{"compound": "α-quartz SiO2", "space_group": "P3221", "system": "S on O's site next to interstitial Na, charge 0, spin 1/2, about C1 symmetry, nucleus: S with 2 Si at 2.06 to 2.24 Å and 1 Na at 2.69 Å, part of the defect, 2.24 Å from the atom with the most spin", "method": "DD-PBE0 on HSE06 geometries", "remark": "the isotropic part lacks core polarization", "isotropic hyperfine parameter a for ³³S [MHz]": 12.2, "³³S axial hyperfine coupling constant b (where A∥ = a + 2b) [MHz]": 2.75}